Calculated properties

gaseous RuCl2(CO), name: carbonyldichlororuthenium
functional: binary-encounter-Bethe (BEB) theory on Hartree-Fock orbitals with an ωB97M-V threshold
remark: not checked against measurements; Hartree-Fock's electronic state may differ from DFT's
peak electron-impact TICS: 12.9 Å²
electron energy E_max at peak ionization cross section: 79 eV

zinc-blende InAs (F-43m, #216), S(As) defect, defect charge +1, concentration 1e20 cm⁻³, carrier-phonon scattering not included
functional: r2SCAN + T-matrix and Boltzmann transport
remark: this method missed its lab check on dopants that give free carriers; the defect's scattering is probably a little low; the host's gap nearly or wholly closes in this functional
average rate of phonon scattering by defects at 0.5 THz: 0.013 ns⁻¹
average rate of phonon scattering by defects at 1 THz: 0.49 ns⁻¹
average rate of phonon scattering by defects at 1.5 THz: 10 ns⁻¹
average rate of phonon scattering by defects at 2 THz: 11 ns⁻¹

gaseous Ni(N2), name: (dinitrogen)nickel
functional: r2SCAN-D4//ωB97X-D3(BJ)
electronic energy of the triplet state with respect to the singlet state: 0.80 eV

otherwise H-terminated Ge(110), band of the antisymmetric deformation of SiH3 bonded to Ge (2 modes per cell) at the reacting site after the step SiH4(g) → SiH3* + H* (at two bonded surface atoms (bare Ge and bare Ge)), lateral cell size 1.4 nm²
functional: GGA-PBEsol
remark: the product may have lower forms
intensity-weighted ⟨ν̃_harm⟩: 880 cm^-1

baddeleyite-type HfO2, N(O)-N(O) pair, charge +1, spin 1/2, on the O site with 3 Hf at a mean 2.08 Å and the O site with 3 Hf at a mean 2.08 Å, about C1 symmetry, nucleus: N with 1 N at 1.36 Å and 3 Hf at 2.19 to 2.20 Å, part of the defect, 1.36 Å from the atom with the most spin
functional: PBEsol on HSE06 geometries
¹⁴N isotropic hyperfine coupling constant: 2.21 MHz
b(¹⁴N) in A∥ = a + 2b: 12.8 MHz
Voronoi spin population of the atom: 0.254 electrons

gaseous Ta(NEt)Cl3, name: trichloro(ethylimido)tantalum
functional: ωB97M-V//ωB97X-D3(BJ)
Ta 5d contribution to the orbital occupied by the extra electron at the optimized anion geometry: 69 %
Cl 3p contribution to the orbital occupied by the extra electron at the optimized anion geometry: 17 %
Ta 6s contribution to the orbital occupied by the extra electron at the optimized anion geometry: 6 %
fraction of the relaxed anion's excess-electron orbital outside the occupied free-atom shells: 7 %
r.m.s. radius of the attached electron's orbital in the geometry-optimised anion: 1.7 angstrom

NH2/β-Si3N4(0001) adsorption system with site densities of 6.0 per nm² for OH and 6.0 per nm² for NH, not dissociated, surface concentration 0.67E14 cm-2
functional: ωB97M-V//r2SCAN+rVV10
remark: not checked against measurements; the surface is metastable, as it has a lower form
E_ads (negative for stable adsorption): -0.50 eV

low-density amorphous InGaZnO4 (5.53 g/cm³), Zn atom (bonded to 4 O at 1.89 to 2.27 Å), melt-quench model no. 6, without defects
functional: LAK on r2SCAN geometries
remark: such values missed their lab check; a learned potential made the glass
zinc-67 quadrupolar coupling C_Q: 46.5 MHz

amorphous SiO2 with one OH group to six Si, containing one interstitial Mo atom, q = +1, average of the lowest-energy sites of the cells
functional: r²SCAN
remark: this method missed its lab check; the glass is a bond-switching model
minimum interatomic distance to Mo: 1.76 angstrom

single gas-phase pair of neutral Mo and Bi atoms, lowest electronic state found, classical scattering, repulsive part of the potential, vs. center-of-mass energy
functional: scalar-relativistic LDA
remark: not checked against measurements
MTCS at 100 eV: 5.80 Å²
MTCS at 300 eV: 3.71 Å²
MTCS at 1000 eV: 2.11 Å²
MTCS at 3000 eV: 1.18 Å²

gas-phase dissociation GeMe(OH)3⁺ → GeMe(OH)2⁺ + OH
functional: ωB97M-V//ωB97X-D3(BJ)
remark: not checked against measurements
dissociation energy at 0 K: 1.26 eV

dissociative attachment process e + C2H5Br → Br⁻ + C2H5 in the gas phase, parent molecule: bromoethane
functional: ωB97M-V//ωB97X-D3(BJ)
remark: not checked against measurements
thermodynamic threshold energy at 0 K: -0.32 eV

the gas-phase reaction Ir(MeCp)(chd) → Ir(chd) + MeCp, chd: 1,3-cyclohexadiene
functional: ωB97M(2)//PBE0-D3(BJ)
remark: not checked against measurements
heat of reaction, ΔH, at 298 K: 556.3 kJ mol⁻¹

an isolated pair of neutral S and Se atoms, lowest electronic state found, classical scattering by the repulsive part of the potential, S striking Se at rest, by laboratory energy
functional: scalar-relativistic r2SCAN
remark: not checked against measurements
nuclear stopping cross section per target atom at a projectile energy of 141 eV: 211 eV Å²
nuclear stopping cross section per target atom at a projectile energy of 422 eV: 368 eV Å²
nuclear stopping cross section per target atom at a projectile energy of 1406 eV: 608 eV Å²
nuclear stopping cross section per target atom at a projectile energy of 4218 eV: 866 eV Å²

zinc blende GaN doped with 16.7% La on the cation sites, zero stress, one Ga40La8N48 special quasirandom structure (SQS)
functional: r2SCAN+rVV10
remark: not checked against measurements
a lattice parameter: 4.660 angstrom

an extra Sn atom in amorphous Al2O3, charge 0, mean over cells' lowest sites
functional: r²SCAN
remark: not checked against measurements; a learned potential made the glass
incorporation energy with respect to bulk Sn: 3.13 eV
solution energy relative to a free tin atom: 0.01 eV